{"formula": "gallium(III) nitride", "case": "Vac_Ga–Mn_Ga pair, charge +2, spin 5/2, about Cs symmetry, nucleus: Ga with 4 N at 1.93 to 1.94 Å, 4.53 Å from the atom with the most spin, mean of 2 alike", "xc": "PBEsol on HSE06 geometries", "remark": "a state with opposed spins is lower; the ground state is unsure; not a gapped ground state in this method; the isotropic part lacks core polarization", "A_iso(⁶⁹Ga) [MHz]": -18.7, "⁶⁹Ga anisotropic hyperfine parameter b (A∥ = a + 2b) [MHz]": -0.39}